Simulation summary

Hf-Rh-Al compound Hf₆RhAl₂ (P6̄2m, #189) by r²SCAN -> unscreened plasma energy of free electrons 3.70 eV, least unscreened plasma energy over polarisations 2.17 eV, lowest plasmon 16.14 eV, sunlight absorbed by an opaque piece 44 %, daylight through a 10 nm film 23 %, width of hyperbolic range 0.00 eV
CaRuIrP₂ (calcium ruthenium iridium phosphide) (P3₂21, #154) by r²SCAN -> unscreened plasma energy of free electrons 1.92 eV, least unscreened plasma energy over polarisations 1.45 eV, lowest plasmon 19.42 eV, sunlight absorbed by an opaque piece 53 %, daylight through a 10 nm film 24 %, width of hyperbolic range 0.00 eV
L10 PdAu (P4/mmm, #123) by r²SCAN -> unscreened plasma energy of free electrons 6.57 eV, least unscreened plasma energy over polarisations 6.17 eV, lowest plasmon 23.20 eV, plasmonic quality −ε1/ε2 at 633 nm 0.44, sunlight absorbed by an opaque piece 34 %, daylight through a 10 nm film 29 %
Y2HfIr4Ga3 (P-4m2) by r²SCAN -> unscreened plasma energy of free electrons 3.16 eV, least unscreened plasma energy over polarisations 2.13 eV, lowest plasmon 14.76 eV, sunlight absorbed by an opaque piece 47 %, daylight through a 10 nm film 28 %, width of hyperbolic range 0.00 eV
Ca-Cu-Sn compound Ca₅Cu₂Sn (I4/mcm, #140) by r²SCAN -> unscreened plasma energy of free electrons 1.84 eV, lowest plasmon 10.56 eV, plasmonic quality −ε1/ε2 at 633 nm 0.40, sunlight absorbed by an opaque piece 44 %, daylight through a 10 nm film 38 %, width of hyperbolic range 0.00 eV
CaY3Pt4 (Pm) by r²SCAN -> unscreened plasma energy of free electrons 3.55 eV, least unscreened plasma energy over polarisations 3.07 eV, lowest plasmon 10.90 eV, sunlight absorbed by an opaque piece 46 %, daylight through a 10 nm film 31 %, width of hyperbolic range 0.00 eV
Ba₃In₄Ge₂ (barium indium germanide) (C2/m, #12) by r²SCAN -> unscreened plasma energy of free electrons 2.24 eV, least unscreened plasma energy over polarisations 1.99 eV, lowest plasmon 10.40 eV, sunlight absorbed by an opaque piece 55 %, daylight through a 10 nm film 29 %, width of hyperbolic range 0.00 eV
Y-Au-Al compound Y₂AuAl₂ (P4/mbm, #127) by r²SCAN -> unscreened plasma energy of free electrons 2.91 eV, least unscreened plasma energy over polarisations 2.83 eV, lowest plasmon 13.41 eV, sunlight absorbed by an opaque piece 48 %, daylight through a 10 nm film 26 %, width of hyperbolic range 0.00 eV
Mo-Rh-Pd-Pt compound MoRhPdPt (P4mm, #99) by r²SCAN -> unscreened plasma energy of free electrons 7.11 eV, least unscreened plasma energy over polarisations 4.75 eV, plasmonic quality −ε1/ε2 at 633 nm 0.34, sunlight absorbed by an opaque piece 27 %, daylight through a 10 nm film 11 %, width of hyperbolic range 0.00 eV
Mg-Pd-Zn compound Mg₈Pd₂Zn (Cm, #8) by r²SCAN -> unscreened plasma energy of free electrons 5.80 eV, least unscreened plasma energy over polarisations 5.06 eV, lowest plasmon 11.32 eV, plasmonic quality −ε1/ε2 at 633 nm 1.0, sunlight absorbed by an opaque piece 21 %, daylight through a 10 nm film 24 %
Mn-Co compound MnCo₂ (Fd3̄m, #227) by r²SCAN -> unscreened plasma energy of free electrons 6.23 eV, lowest plasmon 8.70 eV, plasmonic quality −ε1/ε2 at 633 nm 0.13, sunlight absorbed by an opaque piece 36 %, daylight through a 10 nm film 20 %, mean interband ε2 from 800 to 2500 nm 22
Pr3Tl (Pm-3m) by r²SCAN -> unscreened plasma energy of free electrons 3.25 eV, lowest plasmon 10.59 eV, plasmonic quality −ε1/ε2 at 633 nm 0.41, sunlight absorbed by an opaque piece 39 %, daylight through a 10 nm film 24 %, mean interband ε2 from 800 to 2500 nm 39